Calculated properties

InGa2AlO6 (R3), -1% biaxial strain in the (0001) plane; HSE06@PBE; calculated minimum vertical band gap: 4.216 eV
Hg2SeTe (R3m), on the lattice of Cd2SeTe; PBE0 (remark: doubtful: the k-mesh, or the interpolation on it, may be too coarse); calculated minimum vertical band gap: 0.448 eV
HfWO5 (I4mm, #107); PBE; calculated minimum vertical band gap: 1.552 eV
sphalerite-type CdTe, under uniaxial strain of -0.8% in the [001] direction; HSE06; calculated minimum vertical band gap: 1.442 eV [experimental value: unstrained CdTe (cubic, F-43m): band gap = 1.45 eV]